First-principles data

compound, symmetry, theory, Θ_D (elastic) [K]
HfS₂, No. 29, r2SCAN, 336.8
Ti₂CoRuGe₂, No. 26, PBEsol, 396.3